| Formula | Space group | Functional | Remark | ω_max(Γ) [cm^-1] |
|---|---|---|---|---|
| LiSnBr3 | R3c | r²SCAN+rVV10 | without LO-TO splitting | 267 |
| Cs2SnGeBr6 | Cm | r²SCAN+rVV10 | without LO-TO splitting | 176 |
| TlTaBr5Cl3 | P1 | r²SCAN+rVV10 | without LO-TO splitting | 367 |
| Ca2(CN2)F2 | P-1 | DFT-HSE06 | without LO-TO splitting | 2070 |
| CsWO2F3 | Ima2 | DFT-r2SCAN | without LO-TO splitting | 1010 |
| Ca2AuAs | Fm-3m | DFT-r2SCAN | without LO-TO splitting | 192 |
| hexagonal SrNiO3 | - | DFT-r2SCAN | without LO-TO splitting | 680 |
| MoO2Br2 | Cc | r²SCAN+rVV10 | without LO-TO splitting | 944 |
| ZrCl3 | C2/m | r²SCAN+D4 | without LO-TO splitting | 348 |
| CaTaO2N | P212121 | r²SCAN+rVV10 | without LO-TO splitting | 975 |
| orthorhombic TlF | Pbcm | r²SCAN+rVV10 | without LO-TO splitting | 222 |
| La2WO6 | P2_12_12_1 | DFT-r2SCAN | without LO-TO splitting | 817 |